DFT results

Ga2InNi3 (space group P6/mmm) by DFT-PBEsol → ρ(300 K) 8.8 μΩ-cm
Ba3SrNb2O9 (space group P-3m1) by r²SCAN+rVV10 → formation energy per atom -3.24 eV atom⁻¹